Simulation summary

1. CdMg2As2 in P-3m1: DFT-PBE formation energy -0.4 eV per atom
2. Al2BaTe4 in I422: DFT-PBEsol (remark: without LO-TO splitting) highest zone-center phonon frequency 344 cm⁻¹
3. TaNbC2 in P4/mmm: MACE-MPA-0 (machine-learned potential) formation energy -0.6 eV per atom
4. Y10NiHg3 in P63/mmc: DFT-PBE lattice constant a 9.693 Å, lattice constant c 9.553 Å
5. Ni2In3Al in Cmmm: PET-OMat-S (machine-learned potential) volume 19 Å³ per atom
6. Fe2NiPt3 in Pmm2, fixed Mn3Fe2Ni cell: DFT-PBEsol theoretical band gap 0.0 eV
7. Al2CoTa in Fmmm: DFT (LDA) (remark: doubtful: it includes the strain energy of another functional's geometry) formation energy -0.1 eV per atom
8. GaIn2P3 in I-4m2, under biaxial strain of -1% in the (001) plane: DFT-r2SCAN lowest optical phonon at the zone centre (negative if imaginary) 66.84 cm⁻¹
9. HgZnSeTe in R3m: PBE+D3 density of states within about 0.2 eV of the Fermi level 0.524 states/eV per atom, mean Fermi velocity 5.359 10⁵ m/s
10. HfO6Zr2 in I4/mmm, at a pressure of 6 GPa: PET-OMAD-S (machine-learned potential) volume 10 Å³ per atom
11. CHfNTi in P4/mmm: DFT-PBE bulk modulus 257 GPa
12. MoAg in P4/mmm: DFT (LDA) density of states within about 0.2 eV of the Fermi level 0.644 states/eV per atom, mean Fermi velocity 6.126 10⁵ m/s
13. orthorhombic ZnSiN2 in Pna21, +4.5% shear strain between [010] and [001]: DFT-PBE hole mass (harmonic mean over directions) 1.166 m_e, energy relative to the unstrained cell 7.339 meV/atom, shear stress 4.935 GPa
14. Sr2HfSnO6 in P4/m: TPSS hole mass (harmonic mean over directions) 1.134 m_e
15. FeMnNi9Pd in Amm2: PET-OMat-S (machine-learned potential) lowest optical phonon at the zone centre (negative if imaginary) 97.20 cm⁻¹
16. Si3GeSn2 in Imm2, -1% biaxial strain in the (001) plane: DFT-r2SCAN longest distance from Sn to its first shell of neighbours 2.742 Å, strain normal to the (001) plane 0.816 %